{"formula": "Si3C2", "sg": "Cm, #8", "case": "(001) biaxial strain, ε = -0.8%", "xc": "PET-OMAD-S (machine-learned potential)", "lowest optical phonon at the zone centre (negative if imaginary) [cm⁻¹]": 153.5}
{"formula": "LaTi2Zn", "sg": "P4mm", "xc": "AM05", "density of states within about 0.2 eV of the Fermi level [states/eV per atom]": 1.153, "mean Fermi velocity [10⁵ m/s]": 2.880}
{"formula": "YZn2Ge", "sg": "P4/mmm, #123", "xc": "LDA", "elastic Debye temperature [K]": 380.9}
{"formula": "Al2B", "sg": "P-3m1, #164", "xc": "MS0", "density of states within about 0.2 eV of the Fermi level [states/eV per atom]": 0.257}
{"formula": "CsKScInCl6", "sg": "R3, #146", "xc": "LDA", "formation energy [eV per atom]": -2.0}
{"formula": "NbSn3S8", "sg": "P-3m1, #164", "case": "at 1 GPa", "xc": "HISS", "calculated band gap [eV]": 0.0}
{"formula": "Ag4Au2In", "sg": "Cm, #8", "xc": "PBEsol", "density of states within about 0.4 eV of the Fermi level [states/eV per atom]": 0.276, "shear modulus (Hill average) [GPa]": 29.01, "Young's modulus (Hill average) [GPa]": 80.72, "highest zone-centre vibration of the computed cell [cm⁻¹]": 152.1, "energy of mixing from Ag6In and Au6In in the C2/m structure [meV/atom]": -41.33, "Poisson's ratio (Hill average)": 0.392}
{"formula": "ordered Ga0.75Al0.25N", "sg": "Amm2, #38", "case": "uniaxial strain ∥ [001]: +1.5%", "xc": "HSE06+BSE", "refractive index at 589 nm with excitons": 2.396}